DFT results

Within hybrid DFT (HSE06), AgCuGa₂Se₄ [I4̄, no. 82] is found to have a calculated energy gap of 1.3 eV. LaAs₅ [P2₁/m, no. 11] was studied in r²SCAN shifted to the HSE06 gap, where its n_∞ equals 4.01, its high-frequency dielectric constant ε_∞ equals 16.1, its 589 nm refractive index equals 4.06, its optical birefringence (λ → ∞) equals 0.231, its birefringence Δn at 589 nm equals 0.966 and its direct absorption onset at α = 1 μm⁻¹ equals 0.86 eV. PtInSb [P4/nmm, no. 129] was studied in DFT (r2SCAN), where its width of the photon-energy range with hyperbolic dispersion equals 0.00 eV and its average interband contribution to Im(ε) in the 800–2500 nm range equals 26. C15H14N4O6 [P-1] was studied in r²SCAN+rVV10, where its average Bader charge of C equals 0.26 e, its average Bader charge of H equals 0.11 e, its average Bader charge of O equals -0.73 e and its average Bader charge of N equals -0.26 e. Within DFT (r2SCAN), CeNpS₃ [Pnma, no. 62] is found to have an average Bader volume of Ce of 19.8 Å^3, an average Bader volume of Np of 20.6 Å^3 and an average Bader volume of S of 26.2 Å^3. Within DFT (r2SCAN), ZrPd8Bi2 [P-1] is found to have an EFG tensor eigenvalue V_zz for Zr of 5.43 ×10²¹ V/m², an EFG asymmetry parameter η at the Zr site of 0.32, an unsigned quadrupole coupling constant (QCC) of Zr of 23.1 MHz, a maximum zirconium nuclear quadrupole resonance (NQR) frequency of 6.80 MHz, an EFG tensor eigenvalue V_zz for Bi of -17.3 ×10²¹ V/m² and an EFG asymmetry parameter η at the Bi site of 0.23. Within DFT (r2SCAN), EuRu₂P₂ [I4/mmm, no. 139] (remark: metallic, and in good metals electrons carry most of the heat) is found to have a B/G of 1.50, a P-wave velocity V_P of 4.65 km s⁻¹, a shear wave velocity of 2.76 km s⁻¹, an average acoustic velocity of 3.06 km s⁻¹, a θ_Debye of 351 K and a minimum lattice thermal conductivity κ_min of 0.84 W/mK. MgIr₂Si [Fm3̄m, no. 225] was studied in DFT (r2SCAN), where its n(Ir 5d) per atom summed over filled states equals 8.3, its normalized first moment of the occupied Ir 5d projected density of states about E_F equals -4.19 eV, its n(Si 3p) per atom summed over filled states equals 3.0 and its normalized first moment of the occupied Si 3p projected density of states about E_F equals -6.17 eV.